Simulation summary

According to r2SCAN+rVV10, a surface Ti atom (bonded to 5 O, and to S of the adsorbate; 1.6 Å below the adsorbate-free surface's top heavy atom) beside intact adsorbed MeSH on hydroxylated anatase TiO2(001), with 4.7 terminal OH per nm² (coverage 0.78 per nm²) (remark: the real surface's full reconstruction is left out) has a shortest bond length Ti-O of 1.82 Å, a longest bond length Ti-O of 1.98 Å and a bond length Ti-S (to the adsorbate) of 2.71 Å.